Computed values

crystal  space group  method  bulk modulus [GPa]
HfVO₄  C2/m  r²SCAN  151
Lu₄In₂O₉  P3̄c1  r²SCAN+rVV10  171
Ni4Zn3Ge  I4/mmm  r²SCAN  171
Nb₄W₅  I4/mmm  r²SCAN  250
PtSi  P2₁2₁2₁  LDA  191
SrLa4Te5  I4/mmm  r²SCAN+rVV10  55
rhombohedral Ni₃C  -  r²SCAN  216
RaGe₇N₁₀  Pc  r²SCAN  133